Computed values

Compound; Space group; Theory; Result
tetragonal BiCaK; P4/nmm; r2SCAN with spin-orbit coupling; "band gap by r2SCAN with spin-orbit coupling 1.15 eV; topological band gap by r2SCAN 0.00 eV"
tetragonal SnIn2MgP4; I-4; r2SCAN with spin-orbit coupling; band gap by r2SCAN with spin-orbit coupling 1.24 eV
hexagonal BaLiSb; P63/mmc; r2SCAN with spin-orbit coupling; "band gap by r2SCAN with spin-orbit coupling 0.89 eV; topological band gap by r2SCAN 0.00 eV"
tetragonal GaTlAs2; I-42d; r2SCAN with spin-orbit coupling; "band gap by r2SCAN with spin-orbit coupling 0.00 eV; topological band gap by r2SCAN 0.00 eV"
orthorhombic BiAuLi2; Cmcm; r2SCAN with spin-orbit coupling; band gap by r2SCAN with spin-orbit coupling 0.00 eV
monoclinic K3P4F3; P2/m; r2SCAN with spin-orbit coupling; band gap by r2SCAN with spin-orbit coupling 1.14 eV
orthorhombic BaLi2Ge; Pmmn; r2SCAN with spin-orbit coupling; "band gap by r2SCAN with spin-orbit coupling 0.00 eV; topological band gap by r2SCAN 0.00 eV"
rhombohedral BiPb2KTe; R3m; r2SCAN with spin-orbit coupling; "band gap by r2SCAN with spin-orbit coupling 0.00 eV; topological band gap by r2SCAN 0.00 eV"
tetragonal InAuTe2; I-42d; r2SCAN with spin-orbit coupling; "band gap by r2SCAN with spin-orbit coupling 0.00 eV; topological band gap by r2SCAN 0.00 eV"